Ba$_2$SrTlO (P4/mmm)
functional: HSEsol
remark: without LO-TO splitting
ω$_{max}$(Γ): 246 cm⁻¹

RbLiPbF$_6$ (P312), same cell size and shape as RbLiGeF$_6$
functional: GW (G0W0 from PBEsol)
theoretical lowest direct bandgap: 7.233 eV

TiVO$_4$ (I4$_1$md), uniaxial strain ε = -1% along [100]
functional: r²SCAN
remark: doubtful: the cells may differ in a second way, such as a distortion that only some of them made, so their differences needn't come from the stated change
minimum first-shell coordination distance d$_{min}$ of V: 1.890 Å

MgPb$_2$Sn$_2$Te$_5$ (R3m)
functional: SevenNet-0 (machine-learned potential)
heat of formation: -0.46 eV/atom

TiNbGa$_2$As$_2$ (P4mm), same cell size and shape as TiNbSi$_2$As$_2$
functional: r²SCAN
avg. NN distance r$_{NN}$: 2.546 Å
average Ga-site bond length (8 nearest neighbors): 2.619 Å

La2CCl2 (P-3m1)
functional: MACE-MPA-0+D3(BJ) (machine-learned potential)
incompressibility: 33 GPa

CoIn$_3$ (P4$_2$/mnm), uniaxial strain ε = +2.25% along [110]
functional: r²SCAN
remark: doubtful: the average over energy may be far from the value at the Fermi level itself, and can even change the other way
mean density of states in a window of roughly ±0.4 eV centred on E$_F$: 0.422 states/eV per atom

BaAu$_2$ (P6/mmm), same cell size and shape as BaGe$_2$
functional: HSE06
mean density of states in a window of roughly ±0.2 eV centred on E$_F$: 0.426 states/eV per atom
elastic stiffness constant C$_{11}$: 120.6 GPa
elastic stiffness constant C$_{12}$: 135.8 GPa
elastic stiffness constant C$_{13}$: 37.21 GPa
elastic stiffness constant C$_{33}$: 58.23 GPa
elastic stiffness constant C$_{44}$: 12.10 GPa

ordered Sn$_{0.5}$Ge$_{0.5}$Se$_{0.5}$Te$_{0.5}$ (Pmmm), at a pressure of 2 GPa
functional: PBEsol
average volume per atom: 25.4 Å³/atom

PtCu (Pm-3m)
functional: r²SCAN
average volume per atom: 13.4 Å³/atom

Hf$_3$SnS$_5$Te$_3$ (P3m1)
functional: optB88-vdW
average volume per atom: 26.2 Å³/atom

MoCr$_8$ (I4/mmm)
functional: TM
theoretical bandgap energy: 0.00 eV

AuCl$_3$ (P2$_1$/c), uniaxial strain ε = -0.5% along [100]
functional: GAM
theoretical lowest direct bandgap: 1.423 eV

Br (Cmce)
functional: HSE06+D3
theoretical bandgap energy: 2.93 eV

Pd4In3Sn2Sb (P3m1)
functional: LDA
remark: doubtful: it includes the strain energy of another functional's geometry
heat of formation: -0.39 eV/atom

MgCdZn$_4$Se$_6$ (P3m1), uniaxial strain ε = -2.25% along [1$\bar{1}$00]
functional: r²SCAN
m$_h$* (harmonic average over directions): 0.447 m₀
strain energy per atom: 2.605 meV per atom
σ (uniaxial, tension positive): -1.458 GPa